Calculated properties

Cu3Al5 (Pmm2), -1.5% uniaxial strain along [001] | DFT-PBE | density of states within about 0.2 eV of the Fermi level: 0.336 states/eV per atom | uniaxial stress, positive in tension: -0.973 GPa